Calculated properties

When the elementary step CH3NC(CH3)NCH2* → CH3NC(CH3)NCH* + H* at the Co/Si-terminated (100) surface of CoSi is calculated with rev-vdW-DF2, the breaking C-H bond distance at the TS is 1.73 angstrom, the TS imaginary mode frequency with a frozen slab (absolute value) is 521 cm^-1, the q_Bader(ads) at the TS is -0.83 e and the zero-point energy contribution to the forward activation barrier is -0.14 eV.
When H elimination from cyclo[CH2CH2CHCHCH]* on Mo(110) to give CpH* + H* is calculated with rev-vdW-DF2, the breaking C-H bond distance at the TS is 1.50 angstrom, the TS imaginary mode frequency with a frozen slab (absolute value) is 807 cm^-1, the q_Bader(ads) at the TS is -1.02 e and the zero-point energy contribution to the forward activation barrier is -0.12 eV.